First-principles data

Formula	Space group	Case	Theory	Remark	Result
4H-SiC	P63mc	vacancy of C next to interstitial H, on the quasi-cubic site of C, net spin 0 μB at charge +1 and 1 μB at charge 0	r²SCAN	such barriers missed their lab check, and real ones can be far lower	Marcus-theory energy barrier to electron capture, initial charge +1 0.25 eV; classical hole capture barrier at charge 0 from the configuration coordinate diagram 0.79 eV; Marcus barrier height for hole trapping at the defect with charge 0 0.74 eV
monoclinic gallium sesquioxide	-	V_Ga-S_O associate, 4 O around the Ga site (mean 1.84 Å) and 3 Ga around the O site (mean 1.87 Å), M = 1 μ_B for charge 0, 0 μ_B for charge -1	DD-r²SCAN	the same atoms are lower as another defect; the host also self-traps holes; such barriers missed their lab check, and real ones can be far lower	Marcus barrier height for hole trapping at the defect with charge -1 1.01 eV
diamond cubic elemental silicon	#227	Pt_Si-Ge_Si associate, M_tot = 0 μ_B at q = +2, M_tot = 1 μ_B at q = +1	DD-r²SCAN	the pair isn't bound at some charges; the carrier changes its orbital on the way; such barriers missed their lab check, and real ones can be far lower	Marcus-theory energy barrier to electron capture, initial charge +2 2.09 eV; classical hole capture barrier at charge +1 from the configuration coordinate diagram 0.00 eV; Marcus barrier height for hole trapping at the defect with charge +1 0.00 eV
cubic diindium trioxide	-	V_In-Zn_In associate, on In bonded to 6 O at 2.18 Å on average and In bonded to 6 O at 2.19 Å on average, magnetization 3 μB per cell at charge +1 and 2 μB per cell at charge 0	DD-r²SCAN	the same atoms are lower as another defect; the spin is unsure; the carrier changes its orbital on the way; such barriers missed their lab check, and real ones can be far lower	Marcus-theory energy barrier to electron capture, initial charge +1 0.28 eV
HfZrO4	Pc	interstitial N, net spin 1 μB at charge +2 and 0 μB at charge +1, in a metastable form at charge +1	DD-r²SCAN	such barriers missed their lab check, and real ones can be far lower	Marcus-theory energy barrier to electron capture, initial charge +2 1.09 eV
rutile (titanium(IV) oxide)	-	V_Ti, M_tot = 1 μ_B at q = -3, M_tot = 0 μ_B at q = -4	HISS	one charge is never the lowest (negative U); depends on the cell's size; from an extrapolated curve; such barriers missed their lab check, and real ones can be far lower	Marcus-theory energy barrier to electron capture, initial charge -3 0.32 eV
α-aluminum(III) oxide	#167	Ta_Al, M_tot = 3 μ_B at q = -1, M_tot = 2 μ_B at q = -2	HSE	one vibration describes it poorly; from an extrapolated curve; such barriers missed their lab check, and real ones can be far lower	Marcus-theory energy barrier to electron capture, initial charge -1 0.50 eV